r2SCAN + SOC gives RbBa2SbO5 in Immm a spin-splitting energy ΔE (VB) of 0.00 meV, a valence-band spin-splitting coefficient α of 0.00 eV Å, a spin-splitting energy ΔE (CB) of 0.00 meV and a conduction band spin splitting parameter α_c of 0.00 eV Å.
r2SCAN + SOC predicts that C5H8O5 in C2, No. 5 has a spin-splitting energy ΔE (VB) of 0.00 meV and a spin-splitting energy ΔE (CB) of 0.00 meV.
r2SCAN + SOC gives AlAg2F5 in Immm, No. 71 a spin-splitting energy ΔE (VB) of 0.00 meV, a valence-band spin-splitting coefficient α of 0.00 eV Å, a spin-splitting energy ΔE (CB) of 0.00 meV and a conduction band spin splitting parameter α_c of 0.00 eV Å.
r2SCAN + SOC gives Cs4Cd3F10 in I4/mmm a spin-splitting energy ΔE (VB) of 0.00 meV, a valence-band spin-splitting coefficient α of 0.00 eV Å, a spin-splitting energy ΔE (CB) of 0.00 meV and a conduction band spin splitting parameter α_c of 0.00 eV Å.
r2SCAN + SOC predicts that YSeF in Cmcm has a spin-splitting energy ΔE (VB) of 0.00 meV, a valence-band spin-splitting coefficient α of 0.00 eV Å, a spin-splitting energy ΔE (CB) of 0.00 meV and a conduction band spin splitting parameter α_c of 0.00 eV Å.
r2SCAN + SOC predicts that IrAsS4 in C2/m, No. 12 has a spin-splitting energy ΔE (VB) of 0.00 meV, a valence-band spin-splitting coefficient α of 0.00 eV Å, a spin-splitting energy ΔE (CB) of 0.00 meV and a conduction band spin splitting parameter α_c of 0.00 eV Å.
r2SCAN + SOC predicts that BiCaO2At in I4mm, No. 107 has a spin-splitting energy ΔE (VB) of 0.00 meV, a spin-splitting energy ΔE (CB) of 250 meV and a conduction band spin splitting parameter α_c of 2.1 eV Å.
r2SCAN + SOC gives RuAs4 in P21/c, No. 14 a spin-splitting energy ΔE (VB) of 0.00 meV, a valence-band spin-splitting coefficient α of 0.00 eV Å, a spin-splitting energy ΔE (CB) of 0.00 meV and a conduction band spin splitting parameter α_c of 0.00 eV Å.
r2SCAN + SOC gives V2PbSr2O8 in R3m, No. 160 a spin-splitting energy ΔE (VB) of 8 meV and a spin-splitting energy ΔE (CB) of 290 meV.
r2SCAN + SOC predicts that CaF2 in P42/mnm, No. 136 has a spin-splitting energy ΔE (VB) of 0.00 meV, a valence-band spin-splitting coefficient α of 0.00 eV Å, a spin-splitting energy ΔE (CB) of 0.00 meV and a conduction band spin splitting parameter α_c of 0.00 eV Å.
r2SCAN + SOC gives MgSeO3·2H2O in P21/c, No. 14 a spin-splitting energy ΔE (VB) of 0.00 meV, a valence-band spin-splitting coefficient α of 0.00 eV Å, a spin-splitting energy ΔE (CB) of 0.00 meV and a conduction band spin splitting parameter α_c of 0.00 eV Å.
r2SCAN + SOC predicts that Na3In2P3O12 in C2/c, No. 15 has a spin-splitting energy ΔE (VB) of 0.00 meV, a valence-band spin-splitting coefficient α of 0.00 eV Å, a spin-splitting energy ΔE (CB) of 0.00 meV and a conduction band spin splitting parameter α_c of 0.00 eV Å.
r2SCAN + SOC predicts that Ca(OH)Cl·4H2O in P-1, No. 2 has a spin-splitting energy ΔE (VB) of 0.00 meV, a valence-band spin-splitting coefficient α of 0.00 eV Å, a spin-splitting energy ΔE (CB) of 0.00 meV and a conduction band spin splitting parameter α_c of 0.00 eV Å.
r2SCAN + SOC predicts that Ba2ZrTiS6 in R-3m has a spin-splitting energy ΔE (VB) of 0.00 meV, a valence-band spin-splitting coefficient α of 0.00 eV Å, a spin-splitting energy ΔE (CB) of 0.00 meV and a conduction band spin splitting parameter α_c of 0.00 eV Å.
r2SCAN + SOC gives Li3InBr6 in C2/c a spin-splitting energy ΔE (VB) of 0.00 meV, a valence-band spin-splitting coefficient α of 0.00 eV Å, a spin-splitting energy ΔE (CB) of 0.00 meV and a conduction band spin splitting parameter α_c of 0.00 eV Å.
r2SCAN + SOC predicts that K2TlAsCl6 in R3 has a spin-splitting energy ΔE (VB) of 0.00 meV, a valence-band spin-splitting coefficient α of 0.08 eV Å, a conduction-band split-off energy of 0.53 eV, a spin-splitting energy ΔE (CB) of 40 meV and a conduction band spin splitting parameter α_c of 0.59 eV Å.
r2SCAN + SOC predicts that C12H20O5 in C2, No. 5 has a spin-splitting energy ΔE (VB) of 0.00 meV and a spin-splitting energy ΔE (CB) of 0.00 meV.
r2SCAN + SOC predicts that Sr2OBr2 in Ibam, No. 72 has a spin-splitting energy ΔE (VB) of 0.00 meV, a valence-band spin-splitting coefficient α of 0.00 eV Å, a spin-splitting energy ΔE (CB) of 0.00 meV and a conduction band spin splitting parameter α_c of 0.00 eV Å.
r2SCAN + SOC predicts that Ti4LaSr2NaO12 in P-42m, No. 111 has a spin-splitting energy ΔE (VB) of 0.00 meV and a spin-splitting energy ΔE (CB) of 0.00 meV.
r2SCAN + SOC gives LiLaPdSn in F-43m a spin-splitting energy ΔE (VB) of 20 meV and a spin-splitting energy ΔE (CB) of 0.00 meV.
r2SCAN + SOC gives C8H11N5O4 in P-1 a spin-splitting energy ΔE (VB) of 0.00 meV, a valence-band spin-splitting coefficient α of 0.00 eV Å, a spin-splitting energy ΔE (CB) of 0.00 meV and a conduction band spin splitting parameter α_c of 0.00 eV Å.
r2SCAN + SOC gives Bi3LaSr3 in P213, No. 198 a spin-splitting energy ΔE (VB) of 0.00 meV and a spin-splitting energy ΔE (CB) of 0.00 meV.
r2SCAN + SOC gives AlBa3O4F in Pnma, No. 62 a spin-splitting energy ΔE (VB) of 0.00 meV, a valence-band spin-splitting coefficient α of 0.00 eV Å, a spin-splitting energy ΔE (CB) of 0.00 meV and a conduction band spin splitting parameter α_c of 0.00 eV Å.
r2SCAN + SOC gives Ba2ScHO3 in P4/nmm a spin-splitting energy ΔE (VB) of 0.00 meV, a valence-band spin-splitting coefficient α of 0.00 eV Å, a spin-splitting energy ΔE (CB) of 0.00 meV and a conduction band spin splitting parameter α_c of 0.00 eV Å.